Calculated properties

We ran HSE06@PBE on Cs2SeBr6 [Fm-3m] (+2.4% uniaxial strain along [111]) and found that its calculated band gap is 2.60 eV. When a nanosheet of SnPtS4 (strained +1% along both in-plane axes) is calculated with HSE06@PBE, the calculated band gap is 2.13 eV. When HfPN3 [Amm2] is calculated with AM05, the bulk modulus is 179 GPa. We ran GGA-PBEsol on PdAuAg2 [Pmm2] (-2% biaxial strain in the (001) plane) and found that its lattice constant a is 2.775 Å, its lattice constant b is 4.587 Å, its lattice constant c is 4.968 Å, its density is 13.63 g/cm³, its mean distance to the nearest neighbour is 2.775 Å and its shortest distance from Au to its first shell of neighbours is 2.775 Å. We ran GGA-PBEsol on AuCu2I3 [P3m1] and found that its volume is 28.1 Å³/atom. When AlB3N4 [Amm2] (at a pressure of 0.5 GPa) is calculated with rVV10, the electron effective mass is 0.87 m_e. When ScGaO3 [R32] is calculated with GGA-PBE, the shear modulus (Hill average) is 77.34 GPa, the Young's modulus (Hill average) is 203.4 GPa, the elastic constant C11 is 313.7 GPa, the elastic constant C12 is 146.8 GPa and the elastic constant C13 is 116.0 GPa. When Li7TaO6 [R3] is calculated with GGA-PBEsol, the bulk modulus is 99 GPa. We ran r²SCAN on InAuO [P-42m] and found that its volume is 20.0 Å³/atom. When ordered In0.5Al0.5Sb0.5As0.5 [Pmm2] is calculated with GGA-PBE, the shear modulus (Hill average) is 26.58 GPa, the Young's modulus (Hill average) is 67.41 GPa, the Poisson's ratio (Hill average) is 0.268, the Vickers hardness (empirical estimate) is 4.014 GPa, the longitudinal speed of sound in a polycrystal is 4.208 km/s and the transverse speed of sound in a polycrystal is 2.369 km/s. We ran GGA-PBE on Y2CoZn4Pb4 [Pmm2] (+2% biaxial (010) strain at constant perpendicular cell length) and found that its density of states within about 0.4 eV of the Fermi level is 0.525 states/eV per atom, its energy relative to the unstrained cell is 6.778 meV/atom and its mean in-plane stress, positive in tension is 2.343 GPa. When a sheet of GaSe is calculated with GGA-PBE (remark: without LO-TO splitting), the highest zone-center phonon is 294 cm-1. We ran GGA-PBEsol on Hg5Se4Te [I-4m2] (-2% uniaxial strain along [001]) (remark: without LO-TO splitting) and found that its highest zone-center phonon is 166 cm-1. We ran SevenNet-0 (machine-learned potential) on alpha-tin monoxide [P4/nmm] (remark: doubtful: it includes the strain energy of another functional's geometry) and found that its energy relative to the Cmc21 structure is -109.0 meV/atom. We ran GGA-PBEsol on Li2AuSn [F-43m] and found that its density of states within about 0.2 eV of the Fermi level is 0.249 states/eV per atom, its mean Fermi velocity is 10.62 10⁵ m/s, its Drude plasma energy (mean over directions) is 6.749 eV and its resistivity times mean free path, ρλ (mean over directions) is 11.85 10⁻¹⁶ Ω m². We ran GGA-PBEsol on ordered Mg0.2Zn0.8O [I-4m2] and found that its volume is 11.8 Å³/atom. When Cr3MnGaSn [P4mm] is calculated with PET-OMat-S (machine-learned potential), the bulk modulus is 151 GPa. We ran GGA-PBE on ε-tantalum nitride [P-62m] (ε_biax = -0.75% in the (10-10) plane) and found that its density of states within about 0.2 eV of the Fermi level is 0.096 states/eV per atom, its energy relative to the unstrained cell is 2.666 meV/atom and its mean in-plane stress, positive in tension is -4.813 GPa. We ran GGA-PBEsol on LaBiIn2O6 [P-3m1] (ε_biax = -0.8% in the (0001) plane) and found that its lattice constant a is 3.740 Å, its lattice constant c is 12.55 Å, its density is 7.354 g/cm³, its mean distance to the nearest neighbour is 2.167 Å, its shortest distance from In to its first shell of neighbours is 2.091 Å and its longest distance from In to its first shell of neighbours is 2.160 Å. We ran PET-OMat-S (machine-learned potential) on RuPtS4 [Cmmm] (at a pressure of 9 GPa) and found that its volume is 17.1 Å³/atom. We ran r²SCAN on PtCu [Pm-3m] (remark: doubtful: it includes the strain energy of another functional's geometry) and found that its formation energy is -0.12 eV/atom. We ran DFT-LDA on ordered Ge2.5Si0.5N4 [R-3m] and found that its hole mass (harmonic mean over directions) is 0.761 m_e. We ran rev-vdW-DF2 on B3N2Sb [P31m] (remark: doubtful) and found that its calculated band gap is 0.95 eV. We ran PET-OMat-S+D3(BJ) (machine-learned potential) on SnZnO2 [Pm] (at a pressure of 4 GPa) and found that its volume is 13.9 Å³/atom. When ordered GeZr0.5Hf0.5O3 [P4/mmm] is calculated with GGA-PBE, the volume is 13.9 Å³/atom. We ran GGA-PBE on B5N2P3 [Imm2] (+3% biaxial strain in the (010) plane) and found that its lattice constant a is 3.061 Å, its lattice constant b is 14.69 Å, its lattice constant c is 4.344 Å, its density is 2.975 g/cm³, its mean distance to the nearest neighbour is 1.746 Å and its shortest distance from B to its first shell of neighbours is 1.597 Å. When Li2TaNbO6 [R-3] (-1% biaxial strain in the (0001) plane) is calculated with GGA-PBE, the electron effective mass is 0.64 m_e. We ran r²SCAN on TiSi3O8 [P-4m2] (Pmm2 order) and found that its volume is 18.6 Å³/atom. When LiBaP [P-62m] (ε_biax = +0.8% in the (0001) plane) is calculated with GGA-PBE, the calculated band gap is 0.76 eV. We ran GGA-PBEsol on Ca2NiWO6 [Fm-3m] and found that its formation energy is -2.31 eV/atom. When NiSi2 [P-3m1] (on the lattice of NiAl2) is calculated with GGA-PBE, the density of states within about 0.2 eV of the Fermi level is 0.481 states/eV per atom. When ordered Sc0.75In0.25N [Pm-3m] is calculated with PBE+rVV10L, the volume is 11.8 Å³/atom.